crystal  system  theory  remark  result
rearranged form of fluorinated wurtzite ZnO(10-10), with F  recoil ejection of Zn from the surface, kick along the outward normal to the Zn atom, which has 4 Zn-F and 1 Zn-O bonds to the surface and lies 1.34 Å below the highest atom, 1.34 nm² cell at 0 K  RPBE on r2SCAN geometries  not checked against measurements  unrelaxed removal energy of neutral Zn (all atoms fixed) 6.78 eV
amorphous HfO2 initially with 6.7 OH per nm², after 0.8 per nm² of the OH were replaced with Cl  recoil ejection of HfCl from the surface, kick along the outward normal to the group HfCl as a whole, which has 6 Hf-O bonds to the surface and whose Hf lies 2.19 Å below the highest atom, 1.19 nm² cell at 0 K  r²SCAN  not checked against measurements; a learned potential made the glass  E_removal (neutral HfCl to infinite separation, unrelaxed) 20.82 eV
Si0.5Ge0.5(100) (2×1), H-capped on every dimer atom, with 1.6 nm⁻² of the H exchanged for Cl  recoil ejection of SiCl from the surface, kick along the outward normal to the group SiCl as a whole, which has 3 Si-Ge bonds to the surface and whose Si lies 1.94 Å below the highest atom, 1.22 nm² cell at 0 K  r²SCAN  not checked against measurements  E_removal (neutral SiCl to infinite separation, unrelaxed) 5.85 eV
initially adsorbate-free Mo(100) slab with Cl added at an areal density of 10.1 nm⁻²  recoil ejection of Cl from the surface, kick along the outward normal to the Cl atom, which has 2 Cl-Mo bonds to the surface and is outermost, 0.79 nm² cell at 0 K  PBEsol on r2SCAN geometries  the same calculation in r2SCAN missed its lab check on differences between elements' cohesive energies  unrelaxed removal energy of neutral Cl (all atoms fixed) 4.21 eV
one-layer MoS2 with 0.7 S atoms per nm² replaced by O  recoil ejection of MoO from the surface, kick along the outward normal to the group MoO as a whole with ligands that it shared with its neighbours, which has 5 Mo-S and 2 O-Mo bonds to the surface and whose Mo lies 1.63 Å below the highest atom, 1.40 nm² cell at 0 K  r2SCAN+rVV10 on r2SCAN geometries  not checked against measurements  E_removal (neutral MoO to infinite separation, unrelaxed) 15.71 eV
bare MgO(100) modified by 2:1 F-for-O replacement (5.7/nm²)  recoil ejection of Mg from the surface, kick along the outward normal to the Mg atom, which has 1 Mg-O and 4 Mg-F bonds to the surface and lies 0.16 Å below the highest atom, 1.41 nm² cell at 0 K  r²SCAN  not checked against measurements  unrelaxed removal energy of neutral Mg (all atoms fixed) 11.97 eV
surface obtained by adding 5.1 HBr units per nm² to clean Si(100) with p(2×2) dimer buckling  recoil ejection of SiH2 from the surface, kick along the outward normal to the group SiH2 as a whole, which has 2 Si-Si bonds to the surface and whose Si lies 2.05 Å below the highest atom, 1.18 nm² cell at 0 K  RPBE on r2SCAN geometries  the same calculation in r2SCAN missed its lab check on differences between elements' cohesive energies  E_removal (neutral SiH2 to infinite separation, unrelaxed) 4.34 eV
fluorinated bixbyite In2O3(111) bearing 3.4 F per nm² in bridging sites  recoil ejection of InF from the surface, kick along the outward normal to the group InF as a whole with ligands that it shared with its neighbours, which has 3 In-O, 2 In-F and 2 F-In bonds to the surface and whose In lies 1.50 Å below the highest atom, 1.78 nm² cell at 0 K  PBEsol on r2SCAN geometries  not checked against measurements  E_removal (neutral InF to infinite separation, unrelaxed) 9.56 eV
initially adsorbate-free Al(111) slab with F added at an areal density of 4.8 nm⁻²  recoil ejection of AlF from the surface, kick along the outward normal to the group AlF as a whole with ligands that it shared with its neighbours, which has 8 Al-Al and 1 F-Al bonds to the surface and whose Al lies 4.36 Å below the highest atom, 0.83 nm² cell at 0 K  r2SCAN+rVV10 on r2SCAN geometries  the same calculation in r2SCAN missed its lab check on differences between elements' cohesive energies  E_removal (neutral AlF to infinite separation, unrelaxed) 5.30 eV
initially bare diamond(100), with symmetric dimers (2×1), then modified (added F: 7.9 per nm²)  recoil ejection of F from the surface, kick along the outward normal to the F atom, which has 1 F-C bond to the surface and is outermost, 1.01 nm² cell at 0 K  PBEsol on r2SCAN geometries  the same calculation in r2SCAN missed its lab check on differences between elements' cohesive energies  unrelaxed removal energy of neutral F (all atoms fixed) 5.68 eV